Simulation summary

## FrLi<sub>2</sub>P (space group No. 59)
r²SCAN+rVV10 results
bulk modulus divided by modulus of rigidity: 1.73
speed of longitudinal sound waves: 3.03 km/s
speed of sound (transverse waves): 1.73 km/s
v<sub>m</sub>: 1.93 km/s
Debye temperature (Θ<sub>D</sub>): 195 K
κ<sub>ph</sub>,min: 0.42 W/m-K

## Mg<sub>9</sub>InBi<sub>2</sub> (space group No. 123)
r²SCAN results
density of states at the Fermi level with spin-orbit coupling: 0.33 per eV per atom